DFT results

We ran DFT-LDA on In2Ga3P2As3 (Imm2) (+1% biaxial strain in the (001) plane) (remark: doubtful: the gap is so narrow that the bands may be crossed or inverted) and found that its calculated band gap is 0.1 eV.
We ran rVV10 on VS₂ (R3̄m) ((0001) in-plane biaxial strain of +1.6%, no out-of-plane cell relaxation) and found that its density of states within about 0.2 eV of the Fermi level is 0.533 states/eV per atom, its mean Fermi velocity is 2.999 10⁵ m/s, its spin polarisation near the Fermi level is 2.12 %, its largest spin moment on one atom is 0.620 μB, its energy relative to the unstrained cell is 2.231 meV/atom and its mean in-plane stress, positive in tension is 1.718 GPa.
We ran r²SCAN+SOC on ordered Al₂Sb₀.₅P₀.₅Bi (I4̄) (remark: doubtful: it includes the strain energy of another functional's geometry) and found that its formation energy is -0.2 eV/atom.
We ran PET-OMat-S+D3(BJ) (machine-learned potential) on ordered GaAs₀.₂₅P₀.₇₅ (Amm2) and found that its volume is 22 Å³/atom.
We ran PET-OMat-S (machine-learned potential) on B8 AlP and found that its volume is 16 Å³/atom.
We ran MS-PBEl on NaSrAlF6 (P312) and found that its formation energy is -3.5 eV/atom.
We ran HSE06 hybrid DFT on SrCaAuAs (F4̄3m) and found that its lowest optical phonon at the zone centre (negative if imaginary) is 65.27 cm⁻¹.
When Sr₃STe₂ (P3̄m1) is calculated with GLLB-SC, the mean electron effective mass is 0.40 m_e.
When Sr₄RuN₄ (C2/c) is calculated with MS0, the calculated band gap is 0.0 eV.
When ScZrZn (P4/nmm) (on the lattice of ScZrAl) is calculated with DFT (PBEsol), the resistivity from phonons at 300 K (in the basal plane) is 50.72 μΩ cm, the resistivity from phonons at 300 K (along c) is 106.5 μΩ cm, the electron-phonon coupling constant λ is 0.598 and the electrons' mean free path at 300 K is 2.195 nm.
We ran DFT (PBEsol) on ScTiPt₂ (Pmma) and found that its formation energy is -1.0 eV/atom.
When Mg₃V₂O₈ (Cmce) (-0.5% (001) biaxial strain) is calculated with DFT (PBEsol) (remark: without LO-TO splitting), the highest zone-center phonon frequency is 915 cm-1.
When MgO4 (P2/m) is calculated with r²SCAN+D3(BJ) (remark: doubtful: the cell is unstable against strain in DFT), the shear modulus (Hill average) is 19.31 GPa, the Young's modulus (Hill average) is 49.97 GPa, the Poisson's ratio (Hill average) is 0.294, the longitudinal speed of sound in a polycrystal is 5.124 km/s, the transverse speed of sound in a polycrystal is 2.770 km/s and the elastic Debye temperature is 406.0 K.
We ran rMGGAC on Co₂ZnSn (Fm3̄m) (+2.4% (110) biaxial strain) (remark: doubtful: the run may have ended in a false, metastable or unconverged electronic or spin state) and found that its density of states within about 0.2 eV of the Fermi level is 0.560 states/eV per atom, its mean Fermi velocity is 5.459 10⁵ m/s, its spin polarisation near the Fermi level is -28.88 % and its largest spin moment on one atom is 1.018 μB.
We ran PET-OMAD-S+D3(BJ) (machine-learned potential) on W3MoS3Se5 (P3m1) (+1% biaxial strain in the (0001) plane) (remark: without LO-TO splitting) and found that its highest zone-center phonon frequency is 415 cm-1.
We ran DFT (PBEsol) on H4SnNBr3 (R3) and found that its lowest optical phonon at the zone centre (negative if imaginary) is 45.81 cm⁻¹, its mean electronic relative permittivity is 5.025 and its long-wavelength refractive index (mean over directions) is 2.242.